Simulation summary

Formula  Symmetry  System  Theory  Result
Mg2TiGeO6  R3  -3% biaxial strain in the (0001) plane  DFT-LDA  energy difference ΔE with respect to the unstrained lattice 25.56 meV per atom; average in-plane normal stress (+ tensile, − compressive) -14.08 GPa
LiAg7  Fm-3m  +1.5% shear strain between [001] and [110]  DFT-LDA  energy difference ΔE with respect to the unstrained lattice 0.585 meV per atom; shear stress σ_s 0.887 GPa
ordered LiTa0.5Nb0.5O3  R-3  +2% uniaxial strain along [11-20]  DFT (PBEsol)  energy difference ΔE with respect to the unstrained lattice 2.662 meV per atom; σ (uniaxial, tension positive) 4.353 GPa
NaLiSiH6  F-43m  +1% uniaxial strain along [111], other dimensions held  DFT (PBE)  energy difference ΔE with respect to the unstrained lattice 0.082 meV per atom; σ (uniaxial, tension positive) 0.579 GPa
Cu4Zn  P-6m2  +3.6% shear strain between [0001] and [11-20]  PET-OMAD-S (machine-learned potential)  energy difference ΔE with respect to the unstrained lattice 2.134 meV per atom; shear stress σ_s 1.622 GPa
GeSi2  Cm  +2% uniaxial strain along [010], other dimensions held  GFN1-xTB (tight binding)  energy difference ΔE with respect to the unstrained lattice 3.892 meV per atom; σ (uniaxial, tension positive) 2.675 GPa
Nb2TiVSe8  C2/m  +1.5% biaxial strain in the (001) plane  MACE-MPA-0 (machine-learned potential)  energy difference ΔE with respect to the unstrained lattice 3.230 meV per atom; average in-plane normal stress (+ tensile, − compressive) 1.518 GPa
ordered Sn0.2Ge0.8Se0.2Te0.8  R3m  +1.2% biaxial strain in the (0001) plane  rVV10  energy difference ΔE with respect to the unstrained lattice 2.011 meV per atom; average in-plane normal stress (+ tensile, − compressive) 0.901 GPa
GeSi2N4  Imma  -0.8% biaxial strain in the (001) plane  SevenNet-l3i5 (machine-learned potential)  energy difference ΔE with respect to the unstrained lattice 1.912 meV per atom; average in-plane normal stress (+ tensile, − compressive) -4.259 GPa
ordered GaTe0.25Se0.25S0.5  P3m1  +1.6% biaxial strain in the (0001) plane, other dimensions held  PBE+D3(BJ)  energy difference ΔE with respect to the unstrained lattice 4.038 meV per atom; average in-plane normal stress (+ tensile, − compressive) 1.734 GPa
ordered SnS0.5Se0.5  R-3m  -3% biaxial strain in the (10-10) plane, other dimensions held  DFT (PBE)  energy difference ΔE with respect to the unstrained lattice 19.26 meV per atom; average in-plane normal stress (+ tensile, − compressive) -4.058 GPa
rhombohedral LaAlO3  R-3c  -0.8% biaxial strain in the (0001) plane  optB88-vdW  energy difference ΔE with respect to the unstrained lattice 1.851 meV per atom; average in-plane normal stress (+ tensile, − compressive) -3.499 GPa
SrPbRu2O6  I-42m  +1% biaxial strain in the (110) plane  MACE-MPA-0 (machine-learned potential)  energy difference ΔE with respect to the unstrained lattice 1.715 meV per atom; average in-plane normal stress (+ tensile, − compressive) 2.142 GPa
open-framework Si (Si24)  -  -3% biaxial strain in the (100) plane  SevenNet-0 (machine-learned potential)  energy difference ΔE with respect to the unstrained lattice 15.95 meV per atom; average in-plane normal stress (+ tensile, − compressive) -3.895 GPa
W2MoO9  Cmmm  -2.25% uniaxial strain along [010]  PET-OMAD-S (machine-learned potential)  energy difference ΔE with respect to the unstrained lattice 8.305 meV per atom; σ (uniaxial, tension positive) -7.885 GPa
Fe2CoNi  Pmmm  +1% biaxial strain in the (100) plane  MACE-MPA-0 (machine-learned potential)  energy difference ΔE with respect to the unstrained lattice 1.888 meV per atom; average in-plane normal stress (+ tensile, − compressive) 2.628 GPa
α-GeTe  R3m  +2.4% uniaxial strain along [0001], other dimensions held  RPBE  energy difference ΔE with respect to the unstrained lattice 0.732 meV per atom; σ (uniaxial, tension positive) 0.478 GPa
ordered In0.25Ga0.25Al0.5N  P-42m  -1% uniaxial strain along [100]  PET-OMat-S (machine-learned potential)  energy difference ΔE with respect to the unstrained lattice 0.577 meV per atom; σ (uniaxial, tension positive) -1.568 GPa
ordered Ga0.2Al0.8P0.2As0.8  R3m  -1% biaxial strain in the (0001) plane  GFN1-xTB (tight binding)  energy difference ΔE with respect to the unstrained lattice 1.929 meV per atom; average in-plane normal stress (+ tensile, − compressive) -1.421 GPa
B1 PbSe  -  +1% biaxial strain in the (111) plane, other dimensions held  LAK  energy difference ΔE with respect to the unstrained lattice 1.928 meV per atom; average in-plane normal stress (+ tensile, − compressive) 1.016 GPa
TaRu2Al  P4/mmm  +1.5% shear strain between [100] and [001]  PET-OMAD-S (machine-learned potential)  energy difference ΔE with respect to the unstrained lattice 1.169 meV per atom; shear stress σ_s 1.730 GPa
Ba2HfPbO6  P4/mmm  +2.4% uniaxial strain along [001], other dimensions held  DFT (PBE)  energy difference ΔE with respect to the unstrained lattice 5.985 meV per atom; σ (uniaxial, tension positive) 4.788 GPa
Bi6TeSe5  P3m1  -1% biaxial strain in the (0001) plane  PBE+D3  energy difference ΔE with respect to the unstrained lattice 1.482 meV per atom; average in-plane normal stress (+ tensile, − compressive) -0.773 GPa
A-type Y2O3  -  +2% biaxial strain in the (10-10) plane  CHGNet 0.3.0 (machine-learned potential)  energy difference ΔE with respect to the unstrained lattice 2.335 meV per atom; average in-plane normal stress (+ tensile, − compressive) 1.772 GPa